{"formula": "TiIrGa5", "sg": "No. 123", "xc": "PET-OMat-S (machine-learned potential)", "softest optical mode frequency at q = 0 (negative if unstable) [cm-1]": 89.47}
{"formula": "In8PAs5Sb2", "sg": "No. 160", "xc": "PET-OMAD-S+D3(BJ) (machine-learned potential)", "remark": "metallic, and in good metals electrons carry most of the heat; the lattice part leaves out scattering by electrons, so may be too high", "softest optical mode frequency at q = 0 (negative if unstable) [cm-1]": 19.58, "direction-averaged lattice contribution to the thermal conductivity at room temperature [W/m·K]": 4.997, "κ_lat ⊥ c at room temperature [W/m·K]": 5.564, "lattice thermal conductivity κL along c at room temperature [W/m·K]": 3.865, "average lattice thermal conductivity of the isotopically pure crystal at room temperature [W/m·K]": 5.004}
{"formula": "SnB2TiS6", "sg": "No. 148", "case": "-0.5% (0001) biaxial strain", "xc": "DFT (r2SCAN)", "softest optical mode frequency at q = 0 (negative if unstable) [cm-1]": 44.39}
{"formula": "In3GaSe2S2", "sg": "No. 160", "case": "under 3 GPa pressure", "xc": "r²SCAN+D3(BJ)", "softest optical mode frequency at q = 0 (negative if unstable) [cm-1]": 30.12}